orthorhombic InGa₂Zn (Pmmm)
functional: TM
density of electronic states g(E) within roughly 0.2 eV on either side of the Fermi level: 0.372 states/eV per atom
mean Fermi speed: 9.866 10⁵ m/s

trigonal Sc₃TiBi₂P₂ (P3m1)
functional: DFT (r2SCAN)
density of electronic states g(E) within roughly 0.2 eV on either side of the Fermi level: 0.704 states/eV per atom

trigonal In₃AsSb₂ (P3̄m1)
functional: hybrid DFT (HSE06)
density of electronic states g(E) within roughly 0.2 eV on either side of the Fermi level: 0.443 states/eV per atom

Ba2Cu (P-3m1)
functional: DFT (PBEsol)
density of electronic states g(E) within roughly 0.2 eV on either side of the Fermi level: 0.894 states/eV per atom
mean Fermi speed: 3.878 10⁵ m/s
ħω_p (directional average): 3.058 eV
in-plane Drude plasma frequency: 3.080 eV
Drude plasma frequency for light polarized along c: 3.014 eV
product of resistivity and electron mean free path, averaged over directions: 23.12 10⁻¹⁶ Ω m²